MACE-MPA-0 (machine-learned potential) gives Al$_{2}$InSb$_{3}$ (Imm2) (+2.25% shear strain between [010] and [100]) an E$_{strain}$ of 0.688 meV atom⁻¹ and a shear stress of 0.308 GPa. PET-OMat-S (machine-learned potential) predicts that Sn$_{7}$S$_{2}$Se$_{2}$Te$_{3}$ (R-3m) (+2.4% biaxial strain in the (0001) plane, other dimensions held) has an E$_{strain}$ of 10.40 meV atom⁻¹ and an average of the two in-plane principal stresses (tension taken as positive) of 2.220 GPa. MACE-MPA-0 (machine-learned potential) gives ZnNi$_{6}$Mn (P-6m2) (-3.6% uniaxial strain along [1-100], other dimensions held) an E$_{strain}$ of 13.48 meV atom⁻¹ and a longitudinal stress in uniaxial tension (+) or compression (−) of -11.13 GPa. PET-MAD-S 1.6 (machine-learned potential) gives SnAu$_{5}$ (R32) (-3% biaxial strain in the (11-20) plane) an E$_{strain}$ of 8.385 meV atom⁻¹ and an average of the two in-plane principal stresses (tension taken as positive) of -2.255 GPa. rSCAN predicts that Al$_{3}$InP$_{3}$Sb (Pmm2) (+2% uniaxial strain along [001]) has an E$_{strain}$ of 2.170 meV atom⁻¹ and a longitudinal stress in uniaxial tension (+) or compression (−) of 1.541 GPa. Buckingham (force field) predicts that anatase titanium(IV) oxide (-1% biaxial strain in the (001) plane) has an E$_{strain}$ of 3.091 meV atom⁻¹ and an average of the two in-plane principal stresses (tension taken as positive) of -4.408 GPa. PET-OMAD-S (machine-learned potential) gives Cu4Al (P213) (-2% biaxial strain in the (110) plane) an E$_{strain}$ of 6.705 meV atom⁻¹ and an average of the two in-plane principal stresses (tension taken as positive) of -4.524 GPa. HSE predicts that MgSc2Fe (P4/mmm) (-2% biaxial strain in the (001) plane) has an E$_{strain}$ of 8.052 meV atom⁻¹ and an average of the two in-plane principal stresses (tension taken as positive) of -3.369 GPa. GFN1-xTB (tight binding) gives Mo15Sn2Se19 (R-3c) (-1% biaxial strain in the (0001) plane) an E$_{strain}$ of 0.951 meV atom⁻¹ and an average of the two in-plane principal stresses (tension taken as positive) of -0.708 GPa. GGA-PBEsol gives PbGe$_{3}$Si$_{14}$C$_{2}$ (Pm) (-2% biaxial strain in the (100) plane) an E$_{strain}$ of 8.336 meV atom⁻¹ and an average of the two in-plane principal stresses (tension taken as positive) of -3.478 GPa. SevenNet-0 (machine-learned potential) predicts that Mg3Pt3Zn2 (Immm) (+1.5% biaxial strain in the (001) plane, other dimensions held) has an E$_{strain}$ of 5.432 meV atom⁻¹ and an average of the two in-plane principal stresses (tension taken as positive) of 3.513 GPa. rev-vdW-DF2 gives TiBr$_{2}$I$_{2}$ (Cmmm) (+1.8% shear strain between [001] and [100]) an E$_{strain}$ of 0.210 meV atom⁻¹ and a shear stress of 0.117 GPa. r²SCAN gives RbYbSe2 (R-3m) (+1% biaxial strain in the (0001) plane, other dimensions held) (remark: 4f levels left out) an E$_{strain}$ of 1.845 meV atom⁻¹. SOGGA predicts that yttrium disilicide (P6/mmm) (+2.25% shear strain between [1-100] and [11-20]) (remark: doubtful: the k-mesh, or the interpolation on it, may be too coarse) has an E$_{strain}$ of -0.803 meV atom⁻¹ and a shear stress of -0.351 GPa. HSE predicts that In$_{3}$Rh$_{4}$Sc (R-3m) (+6.75% shear strain between [1-100] and [0001]) has an E$_{strain}$ of 17.20 meV atom⁻¹ and a shear stress of 5.016 GPa. SevenNet-0+D3(BJ) (machine-learned potential) gives HfZr3Se12 (Cm) (-3% uniaxial strain along [010]) an E$_{strain}$ of 3.814 meV atom⁻¹ and a longitudinal stress in uniaxial tension (+) or compression (−) of -1.785 GPa. rev-vdW-DF2 gives PtSn$_{2}$TaS$_{8}$ (P2/m) (-1% biaxial strain in the (001) plane) an E$_{strain}$ of 2.100 meV atom⁻¹ and an average of the two in-plane principal stresses (tension taken as positive) of -1.579 GPa. r²SCAN gives MoW$_{3}$Nb (Fmm2) (+3% uniaxial strain along [010]) (remark: doubtful) an E$_{strain}$ of 12.97 meV atom⁻¹. r²SCAN gives Sc2InGaO6 (R3) (+1.5% uniaxial strain along [11-20]) an E$_{strain}$ of 1.736 meV atom⁻¹ and a longitudinal stress in uniaxial tension (+) or compression (−) of 3.358 GPa. PET-MAD-S 1.6 (machine-learned potential) predicts that niobium(II) oxide (Pm-3m) (+2.25% shear strain between [001] and [110]) has an E$_{strain}$ of 1.594 meV atom⁻¹ and a shear stress of 1.851 GPa. GGA-PBEsol predicts that K2NaTa3O9 (P-3m1) (-2.4% biaxial strain in the (0001) plane) has an E$_{strain}$ of 16.77 meV atom⁻¹ and an average of the two in-plane principal stresses (tension taken as positive) of -8.706 GPa. SevenNet-l3i5 (machine-learned potential) gives Ti$_{2}$Zr$_{4}$BSb$_{2}$ (Amm2) (+1% biaxial strain in the (100) plane) an E$_{strain}$ of 1.313 meV atom⁻¹ and an average of the two in-plane principal stresses (tension taken as positive) of 1.108 GPa. MACE-MPA-0 (machine-learned potential) predicts that Ti7Mo6 (R-3m) (+0.75% biaxial strain in the (0001) plane) has an E$_{strain}$ of 1.652 meV atom⁻¹ and an average of the two in-plane principal stresses (tension taken as positive) of 2.075 GPa. PET-OMat-S (machine-learned potential) gives Mg2Si (Pnma) (-0.8% uniaxial strain along [001]) an E$_{strain}$ of 0.359 meV atom⁻¹ and a longitudinal stress in uniaxial tension (+) or compression (−) of -0.759 GPa. PET-OMat-S (machine-learned potential) predicts that AuAgPd2In2 (P3m1) (+3% biaxial strain in the (0001) plane) has an E$_{strain}$ of 17.99 meV atom⁻¹ and an average of the two in-plane principal stresses (tension taken as positive) of 5.109 GPa. SevenNet-0 (machine-learned potential) gives Au$_{9}$CuAg$_{2}$ (C2/m) (+0.75% biaxial strain in the (100) plane) an E$_{strain}$ of 0.418 meV atom⁻¹ and an average of the two in-plane principal stresses (tension taken as positive) of 0.509 GPa. Stillinger-Weber (force field) predicts that Zn$_{3}$Cd$_{2}$Se$_{5}$ (I-4m2) (+3.6% biaxial strain in the (001) plane) has an E$_{strain}$ of 19.76 meV atom⁻¹ and an average of the two in-plane principal stresses (tension taken as positive) of 3.435 GPa. MACE-MPA-0 (machine-learned potential) predicts that Na$_{2}$CsSbSe$_{4}$ (I-42m) (+1.6% uniaxial strain along [100]) has an E$_{strain}$ of 0.667 meV atom⁻¹ and a longitudinal stress in uniaxial tension (+) or compression (−) of 0.376 GPa. PET-MAD-S 1.6 (machine-learned potential) predicts that vacancy-ordered double perovskite cesium hexachloroplatinate(IV) (+1.6% uniaxial strain along [110]) has an E$_{strain}$ of 0.376 meV atom⁻¹ and a longitudinal stress in uniaxial tension (+) or compression (−) of 0.248 GPa. PET-MAD-S 1.6 (machine-learned potential) predicts that Pd$_{3}$RuGe$_{4}$ (Pm) (+3% biaxial strain in the (001) plane, other dimensions held) has an E$_{strain}$ of 23.64 meV atom⁻¹ and an average of the two in-plane principal stresses (tension taken as positive) of 7.509 GPa. GGA-PBEsol predicts that cubic zinc dioxide (+1.5% uniaxial strain along [111]) has an E$_{strain}$ of 1.097 meV atom⁻¹ and a longitudinal stress in uniaxial tension (+) or compression (−) of 2.717 GPa. PET-OMat-S (machine-learned potential) gives Ga$_{2}$Cu$_{3}$Ni$_{3}$ (Pmmm) (-3% biaxial strain in the (010) plane) an E$_{strain}$ of 16.72 meV atom⁻¹ and an average of the two in-plane principal stresses (tension taken as positive) of -8.055 GPa.